DFT results

compound	space group	method	magnetic moment per atom [μB per atom]
Ag₂PbGeS₄	Ama2	r2SCAN	0.00
rock salt zirconium monoboride	-	PBE	0.00
Ti₃B₂C₂	R-3m	r²SCAN+rVV10	0.00
NaPbBrF₂	Cmcm	r²SCAN+rVV10	0.00
Ba5Te4S	R-3m	PBE	0.00
Li₂Sr	P6₃/mmc	r2SCAN	0.00
LuAgTl	P-62m	r2SCAN	0.00
Bi₂IrI₃	C2/m	r²SCAN+rVV10	0.00